Calculated properties

DFT-PBEsol predicts that Al2ZnGeO6 (space group R3) (remark: without LO-TO splitting) has a maximum zone-center phonon frequency (no LO-TO splitting) of 705 cm⁻¹.
DFT-PBEsol gives BaCaPH (space group P63mc) a hole eff. mass (directional harmonic avg.) of 1.530 mₑ, a Voigt–Reuss–Hill shear modulus of 17.56 GPa, a Hill-averaged Young's modulus of 45.40 GPa, an elastic stiffness c11 of 67.87 GPa and an elastic stiffness c12 of 31.61 GPa.
PET-OMat-S+D3(BJ) (machine-learned potential) gives BaAg2SiS3Se (space group P1) a Voigt–Reuss–Hill shear modulus of 18.05 GPa, a Hill-averaged Young's modulus of 48.09 GPa, a Hill-averaged Poisson ratio of 0.332, a v_L (polycrystal) of 3.795 km s⁻¹, a polycrystalline transverse sound velocity of 1.905 km s⁻¹ and a Debye temperature derived from elastic moduli of 223.0 K.
PET-MAD-S 1.6 (machine-learned potential) predicts that ordered Sn0.25Ge1.75C (space group P3m1) has an enthalpy of formation of 0.59 eV per atom.
DFT-PBEsol predicts that Sc2HfCo3 (space group P4/mmm) has a total magnetic moment per atom of 0.19 μB per atom.
PBE0-1/3 predicts that SrSnWO6 (space group P312) has a volume per atom of 14.4 Å³/atom.
PET-OMat-S (machine-learned potential) gives LuZr3Al8 (space group P3m1) a K_0 of 105 GPa.
r2SCAN+rVV10 predicts that Sn3Te (space group P4/mmm) has an enthalpy of formation of -0.07 eV per atom.
DFT-PBEsol predicts that MgCdHg2S4 (space group Cm) (remark: without LO-TO splitting) has a maximum zone-center phonon frequency (no LO-TO splitting) of 333 cm⁻¹.
PET-MAD-S 1.6 (machine-learned potential) gives zinc hexafluorostannate (ZnSnF6) (space group Fm-3m) (remark: without LO-TO splitting) a maximum zone-center phonon frequency (no LO-TO splitting) of 652 cm⁻¹.
DFT-HSE06 predicts that SrCaNI (space group P-3m1) (-1% isotropic strain within the (0001) plane) has a calculated E_g^dir of 3.118 eV.
PET-MAD-S 1.6 (machine-learned potential) gives CdZn3Se3Te (space group R3m) a lowest zone-center optical phonon frequency (negative if imaginary) of 32.60 cm⁻¹.